Q: What does r²SCAN+rVV10 give for TlBiO3 (10-10) (R3c, rhombohedral)?
A: The electron affinity (semilocal DFT) is 4.11 eV and the ionization energy (IE) calculated with a semilocal XC functional is 5.90 eV.